First-principles data

r2SCANh run on MnZnF4 (space group P1) (remark: not the ground state; doubtful: it includes the strain energy of another functional's geometry) finished: energy relative to the Pnc2 order = -0.033 meV/atom
PET-OMat-S (machine-learned potential) run on GaVSe4 (space group P21212) finished: energy relative to the Pnc2 order = 2.865 meV/atom